| compound | case | theory | remark | electron affinity (EA) based on the bulk conduction band edge, averaged over the top and bottom surfaces [eV] |
|---|---|---|---|---|
| M-phase (P21/c) Hf0.5Zr0.5O2 (-101) film with 6 layers of metal ions and vacuum on both sides | Hf and Zr in alternate planes, bare | one-shot HSE06 on r2SCAN+rVV10 orbitals and geometries | not checked against measurements; the k-mesh can miss a band edge | 2.08 |